Simulation summary

## MgCdCl2 (C2/m)
optB86b-vdW results
ΔEf: -1.4 eV atom⁻¹